Compound  Symmetry  Case  Theory  Result  lab value
Pd3SeS3Cl2  #8  gap: HSE06, wavelength: 2000, thickness: 500  an independent-particle absorption spectrum (r2SCAN+rVV10, shifted to HSE06's gap)  computed absorption onset offset E_onset − Eg 0.58 eV; spread in the absorption edge across light polarizations 0.33 eV; optical absorption coefficient α at 2000 nm 0.00 per μm; photovoltaic efficiency limit for an absorber thickness of 500 nm 16.3 %; refractive index at 2000 nm 3.18; birefringence at 2000 nm 0.601  -
gadolinium oxyfluoride  #87  gap: HSE06, wavelength: 589, thickness: 500  an independent-particle absorption spectrum (r2SCAN, shifted to HSE06's gap)  computed absorption onset offset E_onset − Eg 0.27 eV; refractive index at 589 nm 1.63; birefringence at 589 nm 0.069  GdOF (phase not stated): refractive index = 1.8 (at 589 nm)
Ba2AlH7  C2/c  gap: G0W0, wavelength: 589, thickness: 500  an independent-particle absorption spectrum (r2SCAN, shifted to G0W0's gap)  computed absorption onset offset E_onset − Eg 0.15 eV; refractive index at 589 nm 1.92; birefringence at 589 nm 0.033  -
RbInH2  #63  gap: HSE06, wavelength: 589, thickness: 500  an independent-particle absorption spectrum (r2SCAN, shifted to HSE06's gap)  computed absorption onset offset E_onset − Eg 0.04 eV; spread in the absorption edge across light polarizations 2.23 eV; photovoltaic efficiency limit for an absorber thickness of 500 nm 30.8 %; refractive index at 589 nm 2.54; birefringence at 589 nm 1.486  -